Calculated properties

* RbBiO3 in Pm-3m, element: O: r²SCAN, with a core hole mean O 1s binding energy with a core hole 526.90 eV, range of the O 1s binding energies over the sites 0.00 eV